{"compound": "LaVZn2", "space_group": "P4/mmm", "system": "on the lattice of LaMnZn2", "method": "DFT (PBE)", "remark": "doubtful", "D(E) averaged from about 0.2 eV below to about 0.2 eV above E_F [states/eV per atom]": 1.053}
{"compound": "NbWMoSi6", "space_group": "Imm2", "method": "r2SCAN meta-GGA", "D(E) averaged from about 0.2 eV below to about 0.2 eV above E_F [states/eV per atom]": 0.235}
{"compound": "InVAs2I2", "space_group": "Cm", "method": "SCAN", "remark": "doubtful", "D(E) averaged from about 0.2 eV below to about 0.2 eV above E_F [states/eV per atom]": 0.180, "spin polarization near the Fermi level [%]": -36.13}
{"compound": "Pt2SbAs", "space_group": "P-6m2", "system": "(0001) biaxial strain, ε = +2%", "method": "PW91", "remark": "doubtful: the average over energy may be far from the value at the Fermi level itself, and can even change the other way", "D(E) averaged from about 0.2 eV below to about 0.2 eV above E_F [states/eV per atom]": 0.464}